Calculated properties

We ran PBEsol ΔSCF on r2SCAN+rVV10 geometries on an O atom (in a molecule with no bond to the surface; bonded to C; one of 2 alike) of intact adsorbed CoCp(CO)2 on α-Al₂O₃ (0001) (hydroxylated, bridging OH: 15.3 nm⁻²) (surface coverage 0.73 nm⁻²) (remark: its lab check passed, but had no case like this) and found that its O 1s core ionization energy (relative to the vacuum level of the surface with no adsorbate, calibrated using one experimental peak) is 538.34 eV and its O 1s binding energy shift relative to the substrate peak is 4.00 eV.
We ran r2SCAN+rVV10 on the band of the O-H stretch of weakly hydrogen-bonded OH bonded to two Zn (one mode per cell) at the reacting site after the step O-H* + O-MoO2Cl* → (O)2MoO2* + HCl (earlier: MoO2Cl2 binds at O-H and loses Cl as HCl) on amorphous InGaZnO₄ slab bearing 6.9 OH per square nanometer of surface (supercell cross-section 1.2 nm²) (remark: such values missed their lab check in r2SCAN+rVV10; one small patch, and a learned potential made the glass; the product may have lower forms) and found that its ω_harm is 3777 1/cm and its harmonic frequency with H replaced by D is 2750 1/cm.
We ran hybrid DFT (HSE06) on the point defect Fe_Mg in rock salt magnesium oxide (total magnetic moment 4 μB for q = 0 and 3 μB for q = -1) and found that its transition level ε(-/0) measured from the VBM is 6.00 eV and its transition level ε(-/0) measured down from the CBM is 0.54 eV.
We ran r2SCAN+rVV10 on the reaction Ge-Se + HF → Ge-F + H-Se of one molecule with one Ge-Se bond in amorphous GeSe network (transition structure for scission of a representative 2.4 Å bond in a 98° Ge–Se–Ge bridge, target Ge bound to 4 Se, departing Se to 2 Ge) (remark: a learned potential made the glass; the highest of 2 saddles) and found that its ν_imag (rest of the glass frozen) is 594 1/cm, its internuclear distance r between the attacked germanium and the leaving selenium is 2.58 Å, its distance of the molecule's fluorine atom from the attacked germanium atom is 2.13 Å, its F(molecule)–H(transferred) distance is 1.45 Å and its distance d(Se–H) between the leaving and transferred atoms is 1.56 Å.
When the reaction CH3* + H* → CH4(g) (recombinative desorption) at two bonded surface atoms (Ga-CH3 and As-H) on otherwise clean GaAs(110), strained by −1.5% in its plane (1.31 nm² cell) is calculated with r2SCAN+rVV10, the Bader charge on the reacting As atom in the transition state is -0.56 e, the Bader charge on the reacting Ga atom in the transition state is 0.87 e, the Bader charge on the reacting H atom in the transition state is 0.00 e and the Bader charge on the reacting C atom in the transition state is -0.40 e.
When Au migration by the vacancy mechanism in TaB2 (space group P6/mmm) (on Ta's site, paired with a vacancy of Ta) is calculated with optB86b-vdW on r2SCAN geometries (remark: the same calculation in r2SCAN missed its lab check), the diffusion activation energy at constant vacancy concentration is 4.57 eV.
We ran PBEsol ΔSCF on r2SCAN geometries on V_O–W_Hf in ordered Hf₀.₅Zr₀.₅O₂ (space group Pc, monoclinic) (polar orthorhombic phase, Hf and Zr in alternate (001) planes, charge +2, on the O site with 2 Hf at 2.13 to 2.25 Å and 2 Zr at 2.13 to 2.26 Å, atom: Hf with 6 O at 2.01 to 2.22 Å, 2.4 Å from the defect) (remark: such values missed their lab check, which had only other elements; the ground state's spin is unsure; the frozen core may make Hf's shifts 10 to 20% too large) and found that its Hf 4f core-level shift relative to the perfect crystal is -0.07 eV.
We ran DFT (r2SCAN) on the point defect Li_C in 4H-silicon carbide (space group P6₃mc, hexagonal) (4H polytype, Li displaced from the quasi-cubic C site into a vacancy-interstitial-like configuration, q = +1) and found that its on-site spring constant k_min of lithium in the most compliant direction is 8.0 eV/Å², its intermediate principal on-site spring constant k_mid of lithium is 13.9 eV/Å² and its largest eigenvalue of the on-site force-constant matrix of Li is 14.6 eV/Å².
We ran DD-RSH-CAM on K on Al's site in YAG (Y3Al5O12) (space group Ia-3d) (on the 16a site with 6 O neighbours at a mean 1.92 Å) and found that its d_NN(K–O) at q = -1 is 2.35 Å, its potassium displacement from the lattice site in the -1 charge state is 0.08 Å, its d_NN(K–O) at q = -2 is 2.37 Å and its potassium displacement from the lattice site in the -2 charge state is 0.00 Å.
When Si-H scission in the SiGe cluster model SiH₂(GeH₃)-H by H2O, assisted by H₃PO₄, in water (1 M etchant, +3 explicit H2O, direct reaction, no adduct formed) is calculated with r2SCAN-D4/SMD//B3LYP-D4 (remark: this method missed its lab check), the relative Gibbs energy of the pre-reactive complex (25 °C, separated reactants as zero) is 26.6 kJ mol⁻¹, the free energy change at 25 °C from the separate reactants to the transition state for Si-O bond making, Si-H bond breaking and 4 H transfers is 119.4 kJ mol⁻¹ and the G(product complex) − G(separated reactants) at 25 °C is -27.0 kJ mol⁻¹.
We ran r2SCAN+rVV10 on the reaction O-H* + O-Hf(OtBu)3* → (O)2Hf(OtBu)2* + tBuOH (later ligand exchange; following O-H* + Hf(OtBu)4 → O-Hf(OtBu)3* + tBuOH; the grafted Hf is bonded to two O of the surface) on hydroxylated monoclinic HfO2(-111), with 2.3 terminal OH and 2.3 bridging OH per nm² (1.31 nm² cell) (remark: this method missed its lab check on barriers; a higher saddle may lie on the way; a lower path may exist; may be largely strain; the saddle may be that of another motion) and found that its E_act is 1.48 eV and its reverse barrier from the adsorbed products is 0.23 eV.
We ran ωB97M-V/SMD//B3LYP-D4 on the fourth transition state in the aqueous cleavage of the Si-N bond of Si(NH2)3-NH2 (a cluster model of silicon nitride) by H3PO4 with H3O⁺ (3 further explicit waters, etchant at 1 mol/L, its parts already together, associative path; at this point: 2 H transfers) and found that its bond order (Wiberg) of the Si–N linkage to the departing fragment is 0.47 and its IAO partial charge of the leaving nitrogen atom is -0.76 e.
We ran r2SCAN+rVV10 on the reaction O-H* + O-Zr(C5H5)(NMe2)2* → (O)2Zr(C5H5)(NMe2)* + HNMe2 (later ligand exchange; following O-H* + ZrCp(NMe2)3 → O-Zr(C5H5)(NMe2)2* + HNMe2; the grafted Zr is bonded to two O and one OH of the surface) on monoclinic ZrO₂(001) hydroxylated to 7.5 bridging OH/nm² (slab area 1.07 nm² per cell) and found that its change in zero-point energy on reaction to the separated products is -0.02 eV.
When the dissociation of adsorbed Rh(CH₂CHCH₂)₃ into adsorbed Rh(CH₂CHCH₂)₂(CH₂CHCH) and H on O-precovered Rh(111) (5.1 O atoms per nm²) (cell cross-section 1.57 nm^2) is calculated with r2SCAN+rVV10//rev-vdW-DF2 (remark: the same calculation in rev-vdW-DF2 missed its lab check on clean surfaces' barriers; the slab's lower magnetic state isn't used; it binds differently on the clean surface), the transition-state destabilisation relative to the clean surface, both energies referenced to the gas (positive = less stable) is 0.12 eV.
We ran r2SCAN on HSE06 geometries on Zn on Ga's site next to a vacancy of O in β-Ga2O3 (space group C2/m) (charge 0, spin 1/2, on the O site with 3 Ga at a mean 1.91 Å and the Ga site with 6 O at a mean 2.00 Å, about C1 symmetry, nucleus: O with 3 Ga at 1.84 to 1.95 Å, 1.85 Å from the atom with the most spin) (remark: this charge is never the stable one) and found that its electric quadrupole interaction constant eQV_zz/h of O-17 is 6.55 MHz and its site spin magnetisation (Voronoi-cell integration) is 0.064 electrons.
When Al_La–Al_La in A-type lanthanum oxide (charge 0, Ci but nearly C2h symmetry, local vibrational mode: the 2nd highest of 7) is calculated with DFT (r2SCAN), the mode kinetic energy fraction on O at 1.77 Å from the defect Al atom (higher value of 2 such neighbors) is 0.29, the fractional contribution to the mode's kinetic energy from the smaller contributor of 2 oxygen atoms 1.77 Å from the defect's aluminum is 0.26, the KE(Al)/KE(mode) for one of the defect's two Al atoms is 0.22, the fractional contribution to the mode's kinetic energy from the defect's other aluminum atom is 0.19 and the polar angle θ of the displacement relative to c (one Al of the two in the defect) is 81 degrees.
When an O atom (neighbours Ga at 1.81 Å (which has 4 O), Ga at 2.00 Å (5 O), In at 2.19 Å (6 O)) in amorphous indium gallium oxide with an atomic In:Ga ratio of 2:1 (undefected host, quenched structure no. 1, broadening width 1 eV, energies corrected to reproduce the experimental peak in ZnO) is calculated with LAK with a full core hole on r2SCAN geometries (remark: such values missed their lab check; a learned potential made the glass), the O K-edge absorption onset at a cross section of 0.25 Mb is 532.28 eV, the intensity-weighted mean energy of the O K-edge absorption (528–548 eV) is 538.43 eV, the O K-edge XAS peak position (1st of 2 peaks) is 534.5 eV and the O K-edge NEXAFS peak energy (2nd peak out of 2) is 540.1 eV.
We ran ωB97X-D3(BJ) on the reactant-side complex (gas-phase protolysis, Zr(OH)₂Cl₂ + H₂O → Zr(OH)₃Cl + HCl) (S = 0) and found that its entropy relative to the separated reactants at 298 K and 1 bar is -142.1 J/(mol K) and its net charge of the first reactant fragment from Hirshfeld population analysis is -0.19 e.
When a Ga atom (bonded to 5 O; 3.67 Å from the defect) at an O vacancy holding two H (charge +2; as one H on metal and a hydroxyl; the missing O was bonded to 2 In and 1 Ga; nearest metals Ga at 1.8 Å, In at 2.3 Å, In at 2.9 Å, In at 3.7 Å and Ga at 3.7 Å) in amorphous indium gallium oxide with an atomic In:Ga ratio of 1:1 is calculated with DFT (r2SCAN) (remark: such values missed their lab check; a learned potential made the glass), the C_Q (e²qQ/h) of ⁷¹Ga is -13.8 MHz and the EFG asymmetry parameter η is 0.55.
We ran r2SCAN+rVV10//rev-vdW-DF2 on scission of surface-bound CHCHCCHCC into surface-bound CCHCC and C₂H₂ on Ir(100) (remark: not checked against measurements) and found that its ΔE_rxn (species adsorbed separately) is 0.03 eV.
When an O atom (bonded to 1 In and 2 Ga; 3.67 Å from the defect) at an O vacancy (charge +2; the missing O was bonded to 2 In and 1 Ga; nearest metals In at 2.1 Å, Ga at 2.2 Å, In at 2.5 Å, In at 2.9 Å and In at 3.1 Å) in amorphous indium gallium oxide with an atomic In:Ga ratio of 1:2 is calculated with DFT (r2SCAN) (remark: not checked against measurements; a learned potential made the glass; includes a lasting rearrangement of the glass; without the cell's charged background, about 0.2 eV higher per unit of positive charge; with the core hole its sign may differ), the O 1s binding energy shift in the initial-state approximation, relative to the O mean in the pristine film is -0.16 eV and the initial-state O 1s core-level binding energy shift relative to the same atom in the defect-free structure is 0.09 eV.
When an O atom (bonded to 2 Hf at 1.95 to 1.99 Å and 1 W at 2.15 Å; 2.0 Å from the defect's centre; 2.2 Å into the monoclinic HfO2(010) from the electrode's outer plane) at an O vacancy (3.9 Å into the monoclinic HfO2(010) from the electrode's outer plane) in a stack of W(110)/m-HfO₂(010)/W(110) (+5.6 O/nm²) is calculated with DFT (r2SCAN) (remark: one small model of the interface; includes a wider rearrangement of the stack), the net atomic charge of O from Bader analysis of the ground state is -1.32 e and the core-hole-induced increase in on-site electron occupation for bands within about 1 eV of E_F is -0.01.
We ran HSE06-D3(BJ)//r2SCAN+rVV10 on the etch step (*N)2(*NH)Ti(NH2) + HF(g) + H2O(g) → (*N)2(*NH)TiF + H2O(g) + NH3(g) (HF replacing NH2, with H2O as the proton's relay; Ti in place of the reacting Si atom) on β-Si₃N₄(0001) slab capped with 6.0 NH₂/nm² and 6.0 NH/nm² (supercell cross-section 1.50 nm²) (remark: r2SCAN+rVV10 missed its lab check on barriers; a higher saddle may lie on the way; a proton is already shared or passed in the adsorbed state) and found that its reaction barrier measured from the adsorbed initial state is 0.46 eV.
We ran a mean-field microkinetic model on RPBE//rev-vdW-DF2 (worse than guessing on published processes) on thermal ALD cycle W(CH₃)₆/purge/O₂/purge/NH₃/purge for W growth on W(110) (doses: 10 Pa for 2 s then 100 Pa for 10 s then 100 Pa for 10 s, with 5 s purges) (remark: this model missed its lab check; the model has no sink for the precursor's carbon, so any that stays limits growth; saturation is unsure, as dense layers rebuild the surface; no growth of W, with solid W17O47 favoured; that may be false, as this functional puts deposition too far uphill) and found that its net areal density of W atoms added per cycle at 300 °C is 0.00 atoms/nm² and its net areal density of W atoms added per cycle at 400 °C is 0.00 atoms/nm².
We ran ωB97X-D3(BJ) on the transition state of the gas-phase ligand exchange Ga(CH3)3 + GeH4 → GaH(CH3)2 + GeH3CH3 (singlet path) and found that its magnitude of the imaginary wavenumber is 384 1/cm, its internuclear distance R(Ga–Ge) of the additional bond between the two reactant fragments is 2.70 Å, its Mayer bond index of the additional Ga–Ge bond joining the two reactants is 0.30 and its net charge of the first reactant fragment from Hirshfeld population analysis is -0.02 e.
When the reaction CH3OH* → CH2OH* + H* on Mo(110) precovered with 2.9 (CH3)3CN per nm² (1.75 nm² cell) is calculated with harmonic transition-state theory on RPBE//rev-vdW-DF2 (remark: the reactant is unbound in this method, so this means little), the log10 of the rate constant of the forward reaction in s⁻¹ at 200 °C is 3.3, the log10 of the rate constant of the forward reaction in s⁻¹ at 300 °C is 4.9 and the log10 of the rate constant of the forward reaction in s⁻¹ at 400 °C is 6.0.
When chlorine trapped by the silicon vacancy in hexagonal TaSi₂ (tantalum disilicide) (space group P6₂22, hexagonal) is calculated with r2SCAN+rVV10 on rescaled r2SCAN geometries (remark: not checked against measurements), the log₁₀ c_v for 50% Cl trapping at 100 °C (c_v in vacancies per host atom) is -79.7, the log₁₀ c_v for 50% Cl trapping at 400 °C (c_v in vacancies per host atom) is -44.2 and the log₁₀ c_v for 50% Cl trapping at 800 °C (c_v in vacancies per host atom) is -27.7.
When AlH3(N(CH3)3) adsorbed on Al/Cu-terminated η2-CuAl(001) (axes b < c < a) is calculated with detailed balance with unit sticking on RPBE//rev-vdW-DF2 (remark: the same calculation in rev-vdW-DF2 missed its lab check on binding energies), the log10(k_des/s⁻¹) at 200 °C is 5.1, the log10(k_des/s⁻¹) at 300 °C is 7.4 and the log10(k_des/s⁻¹) at 400 °C is 8.9.
When a Ga atom (bonded to 4 O at 1.83 to 1.88 Å) (the lower in coupling of 2 such) in amorphous oxide with a metal composition of In:Ga:Zn = 2:3:1 (defect-free, melt-quenched sample 5) is calculated with LAK on r2SCAN geometries (remark: such values missed their lab check; a learned potential made the glass), the C_Q (e²qQ/h) of ⁷¹Ga is -15.0 MHz.
When cubic ZrN (zirconium nitride) (space group Fm3̄m, cubic) ((111)[1̄1̄2] shear loading, all other σ_ij = 0) is calculated with DFT (r2SCAN), the modulus of rigidity at low strain is 172 GPa.
When a free-standing (010) slab of polar orthorhombic (Pca21) ZrO₂ with 6 cation layers (2 La_Zr (top cation layer) + 1 V_O per 2×1 cell, cell area 54 Å², clean slab, polar axis ∥ [001]) is calculated with PBEsol on r2SCAN+rVV10 geometries (remark: the same calculation in r2SCAN+rVV10 missed its lab check; includes a lasting rearrangement of the host; the doped film is only metastable with the dopants in the middle), the energy change on moving La from the middle of the film to the given site (negative if favorable) is -0.404 eV per La.
We ran r2SCAN-D4/SMD//B3LYP-D4 on Ga–O bond cleavage in GaCl₂(H₂O)-OGa(OH)₂(H₂O) (a cluster model of Ga₂O₃) by H₂O₂ in aqueous solution with the reagent's O–O bond left intact (plus 3 explicit H2O, etchant conc. 1 M, route beginning with attachment of the incoming group to the metal) (remark: this method missed its lab check; the change with temperature is unreliable; the metal has fewer neighbors than in many solids, so may react far more easily than its film; the metal may hold too few waters; ωB97M-V's barriers on metals are below measured ones; forms with a further bridge, which can be much lower, were left out) and found that its log₁₀(k_TST/s⁻¹) per bond (80 °C, [etchant] = 1 M) is 7.8.